r2SCAN+rVV10 with HSE06 band edges predicts that monoclinic ZrSe3(001) with an α-Ti3AlC2(0001) overlayer (remark: this method failed a lab check: a barrier's change between two metals on one substrate) has a Schottky barrier to the conduction band of -0.01 eV and a Schottky barrier to the valence band of 0.96 eV. r2SCAN+rVV10 predicts that Ta2O5(110) (B-type pentoxide structure) with an Ir(111) overlayer (remark: this method failed a lab check: a work of adhesion's change between two substrates) has a W_sep of 1.39 J/m2, a work of adhesion (lesser of the work of separation and twice the metal surface energy) of 1.39 J/m2 and an equilibrium contact angle of 121 deg. r2SCAN+rVV10 with HSE06 band edges predicts that rhombohedral CaCN2(11-20) on an orthorhombic Ba3P4(010) substrate has a valence band lineup (CaCN2 measured from Ba3P4) of -2.14 eV and a conduction band lineup (CaCN2 measured from Ba3P4) of 1.65 eV. r²SCAN gives the largely disordered Pb3V/a-HfO2 interface, with 2 O/nm² at the interface (remark: a learned potential made the glass) a work function of the separated electrode of 4.731 eV and an ideal work of separation with unrelaxed surfaces of 1.767 J/m2. r2SCAN+rVV10 with HSE06 band edges predicts that rhombohedral RbLaO2(0001) on a rhombohedral MoS2(0001) substrate has a valence band lineup (RbLaO2 measured from MoS2) of 0.45 eV and a conduction band lineup (RbLaO2 measured from MoS2) of 3.79 eV. a dielectric-dependent hybrid+SOC gives the junction between β-Ga2O3 and β-Al1.25In0.25Ga0.5O3 on β-Ga2O3(001) a conduction band lineup (β-Al1.25In0.25Ga0.5O3 measured from β-Ga2O3) of 0.651 eV, a calculated band gap of β-Ga2O3 of 5.041 eV and a calculated band gap of β-Al1.25In0.25Ga0.5O3 of 5.923 eV. HSE predicts that tetragonal AgAlSe2(110) on a chalcopyrite MgGeP2(110) substrate (remark: not checked against measurements) has a valence band lineup (AgAlSe2 measured from MgGeP2) of -0.28 eV and a conduction band lineup (AgAlSe2 measured from MgGeP2) of -0.05 eV. HSE06+SOC predicts that the junction between AlAs0.625P0.375 and Al0.9375Ga0.0625P on GaAs(001) has a conduction band lineup (Al0.9375Ga0.0625P measured from AlAs0.625P0.375) of -0.240 eV, a valence band lineup (AlAs0.625P0.375 measured from Al0.9375Ga0.0625P) of 0.176 eV, a calculated band gap of AlAs0.625P0.375 of 1.935 eV and a calculated band gap of Al0.9375Ga0.0625P of 1.870 eV. r2SCAN with HSE06 band edges predicts that Co2P on top of Si(001) (remark: this method failed its lab check) has a Schottky barrier to the conduction band of 0.56 eV and a Schottky barrier to the valence band of 0.56 eV. HSE06+SOC gives the junction between Al0.625Ga0.375As0.875P0.125 and GaAs on GaAs(001) a conduction band lineup (GaAs measured from Al0.625Ga0.375As0.875P0.125) of -0.237 eV, a valence band lineup (Al0.625Ga0.375As0.875P0.125 measured from GaAs) of -0.407 eV, a calculated band gap of Al0.625Ga0.375As0.875P0.125 of 1.949 eV and a calculated band gap of GaAs of 1.304 eV. HSE06+SOC gives In0.75Al0.25P/In0.875Al0.125P on InP(001) a conduction band lineup (In0.875Al0.125P measured from In0.75Al0.25P) of -0.163 eV, a valence band lineup (In0.75Al0.25P measured from In0.875Al0.125P) of -0.023 eV, a calculated band gap of In0.75Al0.25P of 1.759 eV and a calculated band gap of In0.875Al0.125P of 1.573 eV. r2SCAN+rVV10 predicts that I-4 Ni3P(100) on F-43m InP(110) (remark: this method failed a lab check: work of separation) has a W_sep of 1.90 J/m2. r2SCAN+rVV10 predicts that η′-Cu6Sn5(110) on hexagonal Sm(0001) has a W_sep of 2.69 J/m2, a shortest interatomic distance across the interface of 2.77 Å and a work function of Cu6Sn5 minus that of Sm of 1.03 eV. r2SCAN+rVV10 with HSE06 band edges predicts that pyrochlore La2Zr2O7(110) on a cubic PbS(110) substrate has a valence band lineup (La2Zr2O7 measured from PbS) of -2.43 eV. HSE gives NiGe(001) contact to Ge(001) with nitrogen substituted for germanium at the interface (sheet concentration of 1.03×10¹⁴ atoms/cm²) (remark: another sort of site lies lower; the contact is strongly strained; an idealized interface; the same calculation in r2SCAN failed its lab check) a relative energy E_rel on an interior Ge lattice site (main interface site taken as zero) of 1.90 eV, an E(Ge site, 3rd atomic layer of Ge) − E(main interface site) of 0.62 eV, an energy on the substitutional site in the first atomic layer of Ge relative to the main interface site of 0.00 eV, an interfacial interstitial energy relative to the main interface site of -0.22 eV and a substitutional impurity energy on the germanium site in the bulk region of NiGe, referenced to the principal interface site of 2.73 eV. r2SCAN+rVV10 gives Cd(0001) on W-ended WC(0001) (tungsten carbide structure) a W_sep of 2.26 J/m2, a work of adhesion (lesser of the work of separation and twice the metal surface energy) of 0.92 J/m2, an equilibrium contact angle of 0 deg and an equilibrium interfacial distance d0 of 2.63 Å. r2SCAN with HSE06 band edges gives the crystalline Hf3WN4/a-ZrO2 interface, with 2 O/nm² at the interface (remark: a learned potential made the glass; doubtful) a Schottky barrier to the valence band of 4.20 eV. r²SCAN predicts that H in an interstitial site at the interface of a TiN(001) film with an In0.5Ga0.5As(001) substrate (sheet concentration of 0.72×10¹⁴ atoms/cm²) (remark: the contact is strongly strained; an idealized interface; this method failed its lab check on Si and Ge) has a segregation energy from bulk In0.5Ga0.5As of -1.62 eV and a segregation energy from bulk TiN of -2.49 eV. a dielectric-dependent hybrid+SOC gives the junction between LaAl0.5In0.5O3 and KNbO3 on KNbO3(001) a valence band lineup (LaAl0.5In0.5O3 measured from KNbO3) of -0.267 eV, a calculated band gap of LaAl0.5In0.5O3 of 6.160 eV and a calculated band gap of KNbO3 of 2.889 eV. a dielectric-dependent hybrid+SOC gives the junction between PbTiO3 and CaHfO3 on CaHfO3(001) a valence band lineup (PbTiO3 measured from CaHfO3) of 1.475 eV, a calculated band gap of PbTiO3 of 2.370 eV and a calculated band gap of CaHfO3 of 6.698 eV. r²SCAN gives the a-Ca0.5P0.5O1.5N0.17/Ge interface (remark: a learned potential made the glass; this method failed its lab check) a gate insulator density ρ_ins of 2.678 g/cm^3 and an ε_inf (insulator) of 2.560. r2SCAN with hybrid band edges predicts that amorphous Hf0.5Y0.5O1.07N0.46 on 4H-SiC (remark: a learned potential made the glass; this method failed a lab check: barrier for electrons) has a conduction-band offset ΔEc (barrier for electrons) of 0.093 eV. r²SCAN gives the Ba3W/a-Al2O3 interface (remark: a learned potential made the glass; this method failed a lab check: effective work function on HfO₂) an effective work function of the metal on the dielectric of 3.304 eV. r2SCAN+rVV10 predicts that cubic LaRu2(111) on fcc Pd(111) has a W_sep of 3.40 J/m2, a shortest interatomic distance across the interface of 2.51 Å and a work function of LaRu2 minus that of Pd of -2.46 eV.